Computed values

DFT (r2SCAN) predicts that CInZr3 (Pm-3m) has a lattice constant a of 4.567 Å, a density of 6.980 g/cm³ and a mean distance to the nearest neighbour of 2.473 Å. hybrid DFT (HSE06) predicts that BaFNSr (R3m) has a lattice constant a of 3.800 Å, a lattice constant c of 20.06 Å, a density of 5.124 g/cm³ and a mean distance to the nearest neighbour of 2.644 Å.